| compound | method | result |
|---|---|---|
| O/Al(1 ML)/Mo(110) (ε = -2.5%) | HSE06 (our DFT code) | O adsorption energy at 1/4 ML coverage -4.54 eV; differential O chemisorption energy (1/4 → 1/2 ML) -4.02 eV; ΔE$_{ads}$(O, 1/2 → 1 ML) -4.96 eV; ΔΦ at 1/4 ML 0.17 eV |
| As migration along O-Hf-O (Hf substituting for Si⁴⁺) at the Si(111)/SiO$_2$ interface (model D, around site 24, Si-O-Si angles 145° and 134°) | PET-MAD (a learned potential) | E$_f$ (relative to the atom in c-Si) 3.50 eV; ΔE of the hop -0.252 eV |
| O on Y–Pb–Y(0001) under -4.5% strain | PET-MAD (a learned potential) | O adsorption energy at 1/4 ML coverage -7.63 eV; differential O chemisorption energy (1/4 → 1/2 ML) -7.53 eV; ΔE$_{ads}$(O, 1/2 → 1 ML) -7.53 eV; perpendicular O–substrate stretch at θ = 1/4 ML 347 1/cm |
| a (10-11) grain boundary in Ru with S for its tight atom | PET-MAD (a learned potential) | segregation energy per defect -0.586 eV; excess volume V$_{ex}$ 0.828 angstrom |
| chemisorbed oxygen on Co(0001) with +0.8% lattice strain | r²SCAN (VASP) | O adsorption energy at 1/4 ML coverage -2.85 eV; differential O chemisorption energy (1/4 → 1/2 ML) -2.00 eV; ΔE$_{ads}$(O, 1/2 → 1 ML) -1.21 eV; ΔΦ at 1/4 ML 0.56 eV |
| AlCl insertion step at the H$_3$Si–PH$_2$ bond | HSE06 (PySCF) | prereactive complex binding energy 12.98 kJ/mol; insertion barrier relative to separated reactants 77.88 kJ/mol; energy change of the reaction -98.18 kJ/mol |
| Σ3 (110) twist grain boundary in Mo with C at interstitial site 1 | PET-MAD (a learned potential) | segregation energy per defect -0.599 eV; excess volume V$_{ex}$ 0.217 angstrom |
| P-doped a-Ti$_{0.50}$Si$_{0.50}$/Si contact (sample 14, dopant on Si site 11 in the film, coordination 8 Ti + 1 Si) | HSE06+SOC | impurity segregation energy from the bulk -1.35 eV; ΔΦ$_{Bn}$ -0.0231 eV |